Simulation summary

| Crystal | Space group | System | Theory | Result |
|---|---|---|---|---|
| NbWS₂Se₂ | P-6m2, hexagonal | - | rSCAN | density of states within about 0.2 eV of the Fermi level 0.436 states/eV per atom |
| BiInGa₂O₆ | P-3m1, trigonal | - | MACE-MPA-0 (machine-learned potential) | bulk modulus 154 GPa |
| InGaCuO4 | R3m | +2% uniaxial strain along [0001], other dimensions held | PW91 | magnetic moment 0.1 μB/atom |
| GaAlSb2 | P-4m2 | - | GGA-PBEsol | hole mass (harmonic mean over directions) 0.092 m_e; shear modulus (Hill average) 29.99 GPa; Young's modulus (Hill average) 75.71 GPa; elastic constant C11 98.64 GPa; elastic constant C12 21.79 GPa |
| Fe₉PtSn₂ | Cmmm, orthorhombic | +2.4% uniaxial strain along [100] | MACE-MPA-0 (machine-learned potential) | energy relative to the unstrained cell 3.623 meV/atom; uniaxial stress, positive in tension 3.274 GPa |
| HfSSe | P2/m, monoclinic | -1.5% biaxial strain in the (100) plane | MACE-MPA-0+D3(BJ) (machine-learned potential) | lowest optical phonon at the zone centre (negative if imaginary) 53.70 cm⁻¹ |
| SnS | P6₃mc, hexagonal | - | DFT-LDA | lowest optical phonon at the zone centre (negative if imaginary) 45.15 cm⁻¹ |
| HfZrS₄ | - | ultrathin sheet, +3% biaxial strain in its plane | r²SCAN | energy relative to the unstrained cell 20.32 meV/atom; mean in-plane stress, positive in tension 2.702 N/m |